Computed values

DFT (PBEsol) predicts that Ti2S [P63/mmc, #194] (remark: doubtful) has a phonon-limited resistivity at 300 K of 96.8 μΩ cm. Measurements on Ti2S (Pnnm) find a resistivity of 300 μΩ cm (293 K). DFT (r2SCAN) predicts that WCuPtNi [I-4m2] has a phonon-limited resistivity at 300 K of 30.7 μΩ cm. DFT (PBEsol) predicts that LaYRuPd [F-43m, #216] has a phonon-limited resistivity at 300 K of 31.4 μΩ cm. DFT (r2SCAN) predicts that V2ZnN [P63/mmc, #194] has a phonon-limited resistivity at 300 K of 37.6 μΩ cm.